First-principles data

Formula & Space group & System & Functional & Remark & Magnetization M [μB/atom] \\
\hline
TlNiAlF6 & P312 & +2.4% biaxial strain in the (0001) plane & HSE06 hybrid DFT & - & 0.22 \\
BaCo2Ge & P63/mmc, hexagonal & at 1.5 GPa & r2SCAN meta-GGA & doubtful & 0.83 \\
Y2Mo2O7 & Fd-3m, cubic & - & optPBE-vdW & - & 0.36 \\
Ni7Al & I4/mmm, tetragonal & - & vdW-DF & - & 0.31 \\